formula & symmetry & theory & lowest optical phonon frequency at Γ (imaginary shown as negative) [cm^-1] \\
\hline
InRuZr & Cmcm, No. 63 & PET-OMat-S (machine-learned potential) & 100.3 \\
CaIr2SiGe & I4mm & PET-OMat-S (machine-learned potential) & 117.6 \\
NbK2FrO4 & I-42m, No. 121 & PET-MAD-S 1.6 (machine-learned potential) & 54.02 \\
CaIn2Ir4Sn4 & I-42m & GGA-PBEsol & 64.71 \\
ScGdO3 & P21/m, No. 11 & GGA-PBEsol & 107.1 \\
Pd3Te & I-4, No. 82 & GGA-PBEsol & 28.02 \\
CuMgP & P-62m, No. 189 & PET-OMat-S (machine-learned potential) & 81.05 \\
ZrSe2Br2 & P-1, No. 2 & PET-MAD-S 1.6+D3(BJ) (machine-learned potential) & 55.21 \\
RhMnHf2 & P4/mmm, No. 123 & r²SCAN & 85.52 \\
Cu2FeSc8 & C2/m, No. 12 & GGA-PBEsol & 60.54 \\
AuPd2Hf2 & Cmcm, No. 63 & GGA-PBEsol & 51.97 \\
Sc4AsSe3 & I4/mmm & PET-OMat-S (machine-learned potential) & 64.35 \\